{"compound": "YInTe3", "space_group": "No. 40", "method": "r2SCAN+rVV10, averaged at 300 K", "average effective mass of holes [m₀]": 0.44}
{"compound": "barium hydroxide iodide", "space_group": "No. 62", "method": "r2SCAN, averaged at 300 K, over all directions", "average effective mass of holes [m₀]": 1.92}
{"compound": "anti-Ruddlesden-Popper Sr4Sb2O", "space_group": "I4/mmm", "method": "r2SCAN+rVV10, averaged at 300 K", "average effective mass of holes [m₀]": 0.50}
{"compound": "Ga2GeSe", "space_group": "No. 122", "method": "r2SCAN+rVV10, without spin-orbit coupling, averaged at 300 K, over all directions", "average effective mass of holes [m₀]": 0.50}
{"compound": "Cu2InBSe4", "space_group": "No. 82", "method": "r2SCAN+rVV10, without spin-orbit coupling, averaged at 300 K, over all directions", "average effective mass of holes [m₀]": 1.00}
{"compound": "InSbTe3", "space_group": "R3m", "method": "r2SCAN+rVV10, averaged at 300 K", "average effective mass of holes [m₀]": 0.39}
{"compound": "ilmenite zinc tin trioxide", "method": "r2SCAN, averaged at 300 K, over all directions", "average effective mass of holes [m₀]": 3.46}
{"compound": "Li2SnGeS4", "space_group": "I-42m", "method": "r2SCAN, averaged at 300 K, over all directions", "average effective mass of holes [m₀]": 0.68}